Calculated properties

At the GGA-PBE level, ordered Cu$_{2}$Sb$_{0.5}$As$_{0.5}$ (space group P4mm, No. 99) (under biaxial strain of +2.25% in the (001) plane) shows a volume of 16.0 Å³/atom.